Formula	Symmetry	Method	Optical reflectivity R at 450 nm [%]	Optical reflectivity R at 550 nm [%]	Optical reflectivity R at 633 nm [%]	Optical reflectivity R at 650 nm [%]
Zr4Ru7Si6	Im-3m	DFT (r2SCAN)	52	59	56	55
Ca1 Ga1 Ni2	R-3m, #166	DFT (r2SCAN)	51	46	50	50
Al2 Ba1 Zn6	P4/mmm, #123	DFT (r2SCAN)	73	66	65	66
Ga4 Ni1 Rh3 Sr2	P-4m2, #115	DFT (r2SCAN)	56	58	63	64
Al1 As1 O1 V1	P4/nmm, #129	DFT (r2SCAN)	44	51	44	43
Au1 Mg3 Pd2 Y3	P-62m, #189	DFT (r2SCAN)	50	63	63	64
Ca4BiAsN	Cmcm	r²SCAN+rVV10	24	15	8	7
Ca2Pd6Ge	C2/m	DFT (r2SCAN)	51	54	57	58
Ba2 Cu3 Pd1 Sb4	P-4m2, #115	DFT (r2SCAN)	43	37	35	37
LaZrNi2P2	P-3m1	DFT (r2SCAN)	41	41	40	39
Al4 Sc3	Immm, #71	DFT (r2SCAN)	45	53	53	53
Cu3 Ga1 La2	Imm2, #44	DFT (r2SCAN)	50	57	61	63